HSE run on orthorhombic Li₂C₂ (Immm, #71) finished: calculated electronic band gap = 4.73 eV
HSE run on tetragonal Ba₂Mn₂Zn₂As₂Te₃ (I-4m2, #119) finished: calculated electronic band gap = 1.30 eV